crystal; method; remark; Eb at the lowest-energy site, relative to the free atom (positive = bound) [eV]
single magnesium adatom on suspended monolayer GaSe without defects; RPBE on r²SCAN+rVV10 geometries; "the same calculation in r2SCAN+rVV10 missed its lab check; a lower state that displaces an atom of the sheet isn't counted"; -0.07